r²SCAN+rVV10 predicts that a periodic (001) heterostructure of rutile-structured TiO₂ and SnO₂ (7 and 1 cation planes in turn, stress-free) (remark: not checked against measurements) has an energy with respect to 0.875 rutile TiO₂ + 0.125 rutile SnO₂ of 35.0 meV per formula unit.